Task: estimate the DFT-r2SCAN result for V at the Σ5 (310)[001] symmetric tilt grain boundary in fcc Cu (one solute atom per 0.81 nm²) (remark: not checked against measurements).
Answer: free-surface segregation energy, ΔE_seg^FS, relative to substitutional solute in bulk Cu, with the solute where cleavage leaves it (negative = segregation favored) 0.07 eV